With r2SCAN, we obtain for neutral Ga on the P site (next to 4 Al) in rhombohedral ordered Ga0.6Al0.4P0.4As0.6 (R3m) (relative to the pure elements, supercell of 30 atoms) (remark: doubtful: it includes the strain energy of another functional's geometry) a ΔEf of 3.6 eV.